Computed values

the gas-phase reaction NbF5 + H2O → NbF4(OH) + HF by ωB97M-V//PBE0-D3(BJ) (remark: not checked against measurements) => heat of reaction at 298 K (ΔH, negative if exothermic) 26.2 kJ mol⁻¹, Gibbs free energy change of the reaction at 298 K and 1 bar 24 kJ mol⁻¹, Gibbs free energy change of the reaction at 500 K and 1 bar 22 kJ mol⁻¹, Gibbs free energy change of the reaction at 700 K and 1 bar 19 kJ mol⁻¹
Cu2O(100) with 5.6 bridging OH/nm² (model of native copper oxide), reaction HfCp2Cl2 → Hf(C5H5)2Cl* + Cl* (HfCp2Cl2 = dichlorobis(cyclopentadienyl)hafnium), surface cell area 1.43 nm², p = 10 Pa by transition-state theory on r²SCAN+rVV10 (remark: this method missed its lab check on sticking probabilities; the product can fall back, so it assumes a further step that takes 1 s; with estimated vibrations) => log10 of the net rate per site in s⁻¹ at 150 °C, ignoring competing reactions -0.7, log10 of the net rate per site in s⁻¹ at 250 °C, ignoring competing reactions -3.3, log10 of the net rate per site in s⁻¹ at 350 °C, ignoring competing reactions -5.1, log10 of the net rate per site in s⁻¹ at 450 °C, ignoring competing reactions -6.5